{"compound": "CdI2-type ZnBr2 on SnS2 in antiparallel AbC AcB stacking", "system": "atomic planes listed from the bottom, A/B/C for anions, layers strained to share one in-plane unit cell", "method": "r2SCAN+rVV10", "remark": "not checked against measurements", "computed band gap [eV]": 1.97}
{"compound": "antipolar orthorhombic (Pbca) ZrO2 with Al on 6.25% of the cation sites and Cl on 3.12% of the anion sites", "system": "stress-free, one quasi-random Zr30Al2O62Cl2 cell", "method": "HSE06 on r2SCAN+rVV10 geometries", "remark": "not checked against measurements", "computed band gap (counting any defect levels) [eV]": 5.16}
{"compound": "polar orthorhombic (Pca2_1) Hf0.5Zr0.5O2, Al on 6.25% of cation sites, Ti on 3.12% of cation sites, compensating O vacancies on 1.56% of O sites", "system": "zero stress, one Zr15Hf14Al2TiO63 SQS supercell, coherent switching, oxygen moving across the cation planes, Pbcm pathway", "method": "HSE06 on r2SCAN+rVV10 geometries", "computed band gap (at the transition state) [eV]": 4.71}
{"compound": "ZnO with 25% cation-site Be doping in the layered-hexagonal (h-BN-type) phase, layers held planar", "system": "lattice-matched in plane to wurtzite (0001), biaxially strained by -3%, one SQS supercell (Zn36Be12O48)", "method": "DFT-LDA", "remark": "the same calculation in HSE06 missed its lab check", "computed band gap (counting any defect levels) [eV]": 1.51}
{"compound": "Be+Ge co-substituted AlN in the zinc blende structure (cation site fractions: Be 25%, Ge 25%)", "system": "no applied stress, one SQS realization with cell contents Al24Be12Ge12N48", "method": "HSE06 on r2SCAN+rVV10 geometries", "remark": "this method missed its lab check", "computed band gap (counting any defect levels) [eV]": 3.76}
{"compound": "polar orthorhombic (Pca21) ZrO2 with Si on 3.12% of the cation sites and Ti on 3.12% of the cation sites", "system": "stress-free, one quasi-random Zr30SiTiO64 cell, uniform polarization reversal through the tetragonal structure", "method": "HSE06 on r2SCAN+rVV10 geometries", "remark": "the polar phase is strongly distorted", "computed band gap (at the transition state) [eV]": 4.87}
{"compound": "Eu-doped m-Hf0.5Zr0.5O2 (P21/c), 18.8 cat% Eu, with 4.69% compensating O vacancies", "system": "no applied stress, one SQS realization with cell contents Hf13Zr13Eu6O61", "method": "HSE06 on r2SCAN+rVV10 geometries", "remark": "not checked against measurements; 4f levels left out", "computed band gap (counting any defect levels) [eV]": 5.28}
{"compound": "bilayer of α-In2Se3-type Al2Te3 (fourfold side down) in AbBcA CbBaC stacking", "system": "sites labeled bottom to top, uppercase for anions and lowercase for cations", "method": "optB86b-vdW", "remark": "not checked against measurements; rough, as the gap is nearly or fully closed", "computed band gap [eV]": 0.02}